First-principles data

formula; space group; system; theory; remark; result
ordered Hg0.5Zn0.5BeTe2; I-4; -; HSE; -; "HSE06 minimum same-k energy spacing from the lowest conduction band to the next near the conduction band minimum (up to 5 eV) 0.58 eV; larger of the electron and hole density-of-states effective masses (HSE06) 0.54 m₀"
SiTeS; P2_1/c; -; HSE; -; "HSE06 minimum same-k energy spacing from the lowest conduction band to the next near the conduction band minimum (up to 5 eV) 0.00 eV; HSE06-calculated limited DOS effective mass of electrons 1.90 m₀"
orthorhombic GeSe; -; -; HSE; -; "HSE06 minimum same-k energy spacing from the lowest conduction band to the next near the conduction band minimum (up to 5 eV) 0.09 eV; HSE06-calculated limited DOS effective mass of electrons 0.61 m₀"
GaAlGe2Si4Te2; R3m; -; HSE; -; HSE06 minimum same-k energy spacing from the lowest conduction band to the next near the conduction band minimum (up to 5 eV) 0.05 eV
ecandrewsite (TiZnO3); -; carriers: electrons; HSE; -; HSE06 minimum same-k energy spacing from the lowest conduction band to the next near the conduction band minimum (up to 5 eV) 0.11 eV
ordered Hf0.5Ti0.5S3; P-1; carriers: electrons; HSE; -; "HSE06 minimum same-k energy spacing from the lowest conduction band to the next near the conduction band minimum (up to 5 eV) 0.43 eV; HSE06-calculated limited DOS effective mass of electrons 0.91 m₀"
TmGaF6; Fm-3m; -; HSE; without spin-orbit coupling; HSE06 minimum same-k energy spacing from the lowest conduction band to the next near the conduction band minimum (up to 5 eV) 2.54 eV
HfSe2S; P2_1/m; carriers: both; HSE; -; "HSE06 minimum same-k energy spacing from the lowest conduction band to the next near the conduction band minimum (up to 5 eV) 0.10 eV; HSE06 hole effective mass along the lightest direction 0.54 m₀; HSE06-calculated hole mass mh along the highest-mass direction 8.07 m₀; assured valence-band density of states effective mass at the HSE06 level 2.79 m₀; hole Fermi surface complexity factor (HSE06) 3.2; assured hole Fermi surface complexity factor (HSE06) 3.2"
HgP4; R-3m; -; HSE; -; HSE06 minimum same-k energy spacing from the lowest conduction band to the next near the conduction band minimum (up to 5 eV) 0.73 eV
InSI; R3m; -; HSE; -; "HSE06 minimum same-k energy spacing from the lowest conduction band to the next near the conduction band minimum (up to 5 eV) 2.88 eV; HSE06-calculated limited DOS effective mass of electrons 0.90 m₀"
PtSiS; P2_13; -; HSE; -; "HSE06 minimum same-k energy spacing from the lowest conduction band to the next near the conduction band minimum (up to 5 eV) 0.12 eV; HSE06-calculated limited DOS effective mass of electrons 6.17 m₀"
HgCu2SiSe4; Pmn2_1; -; HSE; -; HSE06 minimum same-k energy spacing from the lowest conduction band to the next near the conduction band minimum (up to 5 eV) 0.63 eV
Al2GaSi4As3; R3m; -; HSE; -; "HSE06 minimum same-k energy spacing from the lowest conduction band to the next near the conduction band minimum (up to 5 eV) 0.31 eV; HSE06-calculated limited DOS effective mass of electrons 1.98 m₀"
HfSeS2; P2_1/m; carriers: electrons; HSE; -; "HSE06 minimum same-k energy spacing from the lowest conduction band to the next near the conduction band minimum (up to 5 eV) 0.21 eV; HSE06-calculated limited DOS effective mass of electrons 0.71 m₀"
SiP; P-3c1; carriers: electrons; HSE; -; "HSE06 minimum same-k energy spacing from the lowest conduction band to the next near the conduction band minimum (up to 5 eV) 0.00 eV; HSE06-calculated limited DOS effective mass of electrons 1.27 m₀"
sulvanite-type TaCu3Te4; -; -; HSE; -; HSE06 minimum same-k energy spacing from the lowest conduction band to the next near the conduction band minimum (up to 5 eV) 0.28 eV
InAs7Se12; Pmc2_1; carriers: electrons; HSE; -; "HSE06 minimum same-k energy spacing from the lowest conduction band to the next near the conduction band minimum (up to 5 eV) 0.00 eV; HSE06-calculated limited DOS effective mass of electrons 0.92 m₀"
PbCa2S3; Cmcm; carriers: both; HSE; -; "HSE06 minimum same-k energy spacing from the lowest conduction band to the next near the conduction band minimum (up to 5 eV) 0.00 eV; HSE06 hole effective mass along the lightest direction 0.12 m₀; density of states effective mass of holes calculated with the HSE06 hybrid functional 1.12 m₀; assured valence-band density of states effective mass at the HSE06 level 1.12 m₀; hole Fermi surface complexity factor (HSE06) 14.5; assured hole Fermi surface complexity factor (HSE06) 14.5"
In2BaSe2; R-3m; carriers: both; HSE; -; "HSE06 minimum same-k energy spacing from the lowest conduction band to the next near the conduction band minimum (up to 5 eV) 0.66 eV; HSE06 hole effective mass along the lightest direction 0.27 m₀; HSE06-calculated hole mass mh along the highest-mass direction 0.44 m₀; assured valence-band density of states effective mass at the HSE06 level 0.34 m₀; hole Fermi surface complexity factor (HSE06) 0.9; assured hole Fermi surface complexity factor (HSE06) 0.9"
2H-NbLiSe2; -; -; HSE; -; "HSE06 minimum same-k energy spacing from the lowest conduction band to the next near the conduction band minimum (up to 5 eV) 0.57 eV; HSE06-calculated limited DOS effective mass of electrons 1.73 m₀"
ordered Rb0.5Na0.5NbSe2; R3m; -; HSE; -; "HSE06 minimum same-k energy spacing from the lowest conduction band to the next near the conduction band minimum (up to 5 eV) 0.03 eV; HSE06-calculated limited DOS effective mass of electrons 1.51 m₀"
NaBiSe2; R-3m; -; HSE; -; HSE06 minimum same-k energy spacing from the lowest conduction band to the next near the conduction band minimum (up to 5 eV) 1.72 eV
NaSbSe2; P3112; carriers: both; HSE; -; "HSE06 minimum same-k energy spacing from the lowest conduction band to the next near the conduction band minimum (up to 5 eV) 0.03 eV; HSE06 hole effective mass along the lightest direction 1.02 m₀; HSE06-calculated hole mass mh along the highest-mass direction 2.21 m₀; assured valence-band density of states effective mass at the HSE06 level 2.45 m₀; hole Fermi surface complexity factor (HSE06) 3.2; assured hole Fermi surface complexity factor (HSE06) 1.5"
Be2ZnTe3; P6_3mc; -; HSE; -; HSE06 minimum same-k energy spacing from the lowest conduction band to the next near the conduction band minimum (up to 5 eV) 0.00 eV